Computed values

r²SCAN run on Cr5Ga in No. 164 finished: formation energy per atom = -0.04 eV per atom
r²SCAN+U run on Cu2Mg(PO4)2 in P1 finished: formation energy per atom = -2.16 eV per atom
r²SCAN run on Pd3Se in No. 63 finished: formation energy per atom = -0.19 eV per atom
r²SCAN run on Sc5Te3 in P63/mcm finished: formation energy per atom = -0.92 eV per atom
r²SCAN run on CGaMn3 in No. 221 finished: formation energy per atom = -0.16 eV per atom
r²SCAN run on CoGa2Ni in No. 225 finished: formation energy per atom = -0.28 eV per atom
r²SCAN+rVV10 run on KPRu in No. 129 finished: formation energy per atom = -0.64 eV per atom
r²SCAN run on YSc2O4 in Pm finished: formation energy per atom = -3.62 eV per atom
r²SCAN run on Sr2ZnTeO6 in P21/c finished: formation energy per atom = -2.25 eV per atom
r²SCAN run on B20 ruthenium monosilicide finished: formation energy per atom = -0.65 eV per atom; vs measured: RuSi (phase not stated): formation enthalpy -84.098 kJ/mol
r²SCAN run on AlCo6Mn5 in No. 65 finished: formation energy per atom = -0.20 eV per atom
r²SCAN run on Mn6ZnGeN2 in P4/mmm, no spin finished: formation energy per atom = 0.13 eV per atom
r²SCAN run on NiTc in No. 141 finished: formation energy per atom = 0.01 eV per atom
r²SCAN run on Ba2Cs2O3 in No. 14 finished: formation energy per atom = -2.03 eV per atom
r²SCAN run on Cu3Au-type Pt3Ti finished: formation energy per atom = -0.92 eV per atom
r²SCAN+rVV10 run on CdO6PdTe in No. 163 finished: formation energy per atom = -1.05 eV per atom
r²SCAN run on Hf3Zr2Ni2 in Cmmm finished: formation energy per atom = -0.20 eV per atom
r²SCAN run on LaTi6O12 in C2/m finished: formation energy per atom = -3.31 eV per atom
r²SCAN run on Mg2O8P2Sr in No. 147 finished: formation energy per atom = -2.93 eV per atom
HSE06+D3 run on ClFeO4W in No. 129 finished: formation energy per atom = -1.82 eV per atom
r²SCAN run on Ga5Ta6 in No. 194 finished: formation energy per atom = -0.26 eV per atom
r²SCAN run on PbZnF6 in R-3 finished: formation energy per atom = -2.29 eV per atom
r²SCAN run on PtRh7 in No. 225 finished: formation energy per atom = -0.01 eV per atom
r²SCAN+rVV10 run on AgAl3As2Te2 in No. 115 finished: formation energy per atom = -0.47 eV per atom